compound; space group; method; lightness (L*); a* coordinate in CIELAB color space; b* value; chroma in the CIE L*a*b* colour space
Hf4NbSn3; I4/mcm; r²SCAN; 72; 1; -3; 3
MgAg5Ga; P4/mmm; r²SCAN; 93; -1; 8; 8
Hf3Zn2Ga2; Immm; r²SCAN; 73; 1; 2; 2
Ca3Ir2Si3; Cmcm; r²SCAN; 73; -2; 2; 3
FePt2Ag; R-3m; r²SCAN; 83; 3; 8; 8
Ba2Sn3Bi2; C2/m; r2SCAN+rVV10; 80; 1; 0.00; 1
Ca6PdPt2; Immm; r²SCAN; 87; -11; 18; 21
MgGaAl; P-6m2; r²SCAN; 93; -3; 1; 4